1. Ga1 Sc1 Te3 (space group Cmc21, No. 36): optB88-vdW cell volume per atom 32 Å^3/atom